Within BEEF-vdW, SrLaAgIn [F4̄3m] is found to have an average volume per atom of 31.4 Å3/atom.
Within GFN1-xTB (tight binding), InAl₄PAs₄ [R3m] (+1.5% [0001] uniaxial strain) is found to have an average volume per atom of 22.7 Å3/atom.